Calculations on ScTiRh (No. 129) (cell parameters taken from ScTiCu) with r2SCAN meta-GGA yield a DOS near EF (about ±0.2 eV) of 0.917 states/eV per atom, an intraband plasma frequency ωp (isotropic average) of 2.509 eV, a bare in-plane plasma frequency ωp,ab of 2.289 eV, an orientationally averaged ρλ figure of merit of 16.48 10⁻¹⁶ Ω m² and a basal-plane ρλ of 17.86 10⁻¹⁶ Ω m². With GGA-PBEsol, we obtain for Ca₂ScNbO₆ (No. 225) a calculated direct gap Eg,dir of 2.763 eV. Calculations on Ti₂TaSn (No. 63) with GGA-PBEsol yield a bulk modulus B0 of 146 GPa. Calculations on YCo2NiB (P4/mmm) (on the lattice of YRh2NiB) with PET-OMat-S (machine-learned potential) (remark: without LO-TO splitting) yield a highest Γ-point phonon frequency of 564 cm-1.